First-principles data

formula	space group	system	functional	remark	result
MgPt(CN)2	R-3m, rhombohedral	-	DFT-r2SCAN	-	net magnetic moment 0.0 μB per atom
BaMgTeSe	P6_3mc, hexagonal	-	r2SCAN+rVV10	-	density 4.26 g/cm³; energy above competing phases 160 meV/atom; cohesive energy 3.94 eV/atom
Co3SnGeS2	R-3m, rhombohedral	-	DFT-r2SCAN	-	volume 14 Å³ per atom
Ca3Ta2Mo2O12	Pm	-	r2SCAN+U	-	density 6.07 g/cm³; energy above competing phases 35 meV/atom
Ti6GeSb	Pm-3, cubic	-	DFT-r2SCAN	-	volume 17 Å³ per atom
tetragonal bismuth oxide iodide	-	-	optB86b-vdW	-	formation energy -1.1 eV per atom
MgNiSe2	P-3m1	-	DFT-r2SCAN	-	net magnetic moment 0.0 μB per atom
orthorhombic yttrium nickelate	-	-	DFT-r2SCAN	-	density 6.18 g/cm³; energy above competing phases -52 meV/atom; cohesive energy 5.98 eV/atom
CaVF6	R-3, rhombohedral	-	r2SCAN+U	the magnetic order is undecided	net magnetic moment 0.1 μB per atom
PSBr3	Pa-3, cubic	-	r2SCAN+D4	-	net magnetic moment 0.0 μB per atom
Ba4CaTc3O12	R-3m, rhombohedral	element: Tc	PBEsol+U+V (U and V by linear response)	-	largest moment of an atom by PBEsol+U+V 1.61 μB
GeCl2 (germanium(II) chloride)	Fdd2, orthorhombic	-	a fit to the RPA's screening (on r2SCAN's bands)	-	inverse range of the screening 1.20 Å⁻¹
FrCsPdBr4	C2/m, monoclinic	-	r2SCAN+rVV10	-	net magnetic moment 0.0 μB per atom
Ca2CoO2Br2	I4/mmm, tetragonal	-	r2SCAN+rVV10	-	density 4.34 g/cm³; cohesive energy 4.83 eV/atom
Sr2CaF6	Immm	-	DD-r2SCANH with spin-orbit coupling	-	computed band gap 12.4 eV
Lu3TaO7	P-1, triclinic	-	r2SCANh	-	computed band gap 4.7 eV
La2O2Se	I4/mmm	-	r2SCAN+rVV10	-	formation energy -3.4 eV per atom
TlFeF4	P4/mbm, tetragonal	-	r2SCAN+U	-	density 6.06 g/cm³; energy above competing phases 12 meV/atom
CaPt(CN)2	P-3m1	-	DFT-r2SCAN	-	volume 12 Å³ per atom
K2OsO4 (potassium osmate)	P-62m, hexagonal	-	DFT-r2SCAN	-	computed band gap 1.2 eV
CaAl2Si2-type BaMg2As2	P-3m1, trigonal	-	the learned potential PET-MAD	-	height above the crystal of the lowest other structure that a search finds 31 meV per atom
BaCe2O4	Fd-3m, cubic	-	DFT-r2SCAN	-	formation energy -3.4 eV per atom
LuReMn	Imma	-	DFT-r2SCAN	-	net magnetic moment 0.0 μB per atom
SiB2O5	C2	-	DFT-PBE	-	density 1.14 g/cm³; energy above competing phases 10 meV/atom; cohesive energy 6.60 eV/atom
Fe6ZnInH2	P4/mmm, tetragonal	-	DFT-r2SCAN	-	density 8.08 g/cm³; energy above competing phases 44 meV/atom; cohesive energy 3.62 eV/atom; states at Fermi level 0.33 per eV per atom
WGe2 (tungsten digermanide)	I4/mmm, tetragonal	-	DFT-r2SCAN	-	volume 15 Å³ per atom
Al3PS3	Pmn21	-	DFT-HSE06	-	computed least direct gap 2.63 eV
KPd2Br4Cl	Cc	-	r2SCAN+rVV10	-	volume 28 Å³ per atom
Cs2SrPbSn3	P21/m	-	DFT-HSE06	-	computed band gap 1.2 eV
Th2Co2Al	C2/c, monoclinic	-	DFT-r2SCAN	-	volume 19 Å³ per atom
Mn5ZrSi8O24	P2, monoclinic	-	r2SCAN+U+rVV10	-	computed least direct gap 0.59 eV
K2Sr2Ir2O9	P321, trigonal	-	DFT-r2SCAN	-	volume 14 Å³ per atom